Computed values

formula; space group; functional; result
K2OsCdH6; P-3m1; r2SCAN; "magnitude of e²qQ/h at the Os site 385 MHz; highest Os NQR frequency 193 MHz"
CuHgTeCl; Pbam; r²SCAN+rVV10; "magnitude of e²qQ/h at the Hg site 497 MHz; highest Hg NQR frequency 249 MHz"